First-principles data

According to r2SCAN, the 197Au Mössbauer spectrum of ScAuGa (Pnma) has a quadrupole splitting (QS) at the Au site of 2.07 mm/s, a principal EFG component Vzz at the Au site of 19.5 ×10²¹ V/m² and an EFG asymmetry parameter η at the Au site of 0.02. According to r2SCAN, recoil-free γ-ray resonance absorption by iridium-193 in LaIrZn₃ (Cmcm) has a quadrupole splitting (QS) at the Ir site of 4.12 mm/s, a principal EFG component Vzz at the Ir site of 26.7 ×10²¹ V/m² and an EFG asymmetry parameter η at the Ir site of 0.06. At the r²SCAN+rVV10 level, recoil-free γ-ray resonance absorption by gold-197 in Rb₅Au₂OCl (Immm) shows a quadrupole splitting (QS) at the Au site of -0.16 mm/s, a principal EFG component Vzz at the Au site of -1.44 ×10²¹ V/m² and an EFG asymmetry parameter η at the Au site of 0.71. At the r2SCAN level, the 197Au Mössbauer spectrum of Ca3AuZn8 (R3m) shows a quadrupole splitting (QS) at the Au site of 0.07 mm/s, a principal EFG component Vzz at the Au site of 0.62 ×10²¹ V/m² and an EFG asymmetry parameter η at the Au site of 0.00.